Formula  Functional  Result
ZnCdSe (Zn fraction 0.5625)/MgSe heterojunction, pseudomorphic on Zn₀.₆₂₅Cd₀.₃₇₅Se(001)  HSE06 + spin-orbit coupling  barrier height for electrons going from Zn₀.₅₆₂₅Cd₀.₄₃₇₅Se to MgSe 0.881 eV; barrier height for holes going from Zn₀.₅₆₂₅Cd₀.₄₃₇₅Se to MgSe 0.858 eV; calculated band gap E_g of Zn₀.₅₆₂₅Cd₀.₄₃₇₅Se 1.80 eV; calculated band gap E_g of MgSe 3.54 eV
InGaAs (In fraction 0.25)/InP heterojunction, pseudomorphic on In₀.₂₅Ga₀.₇₅As(001)  HSE06 + spin-orbit coupling  barrier height for electrons going from In₀.₂₅Ga₀.₇₅As to InP 0.158 eV; barrier height for holes going from In₀.₂₅Ga₀.₇₅As to InP 0.372 eV; calculated band gap E_g of In₀.₂₅Ga₀.₇₅As 0.883 eV; calculated band gap E_g of InP 1.41 eV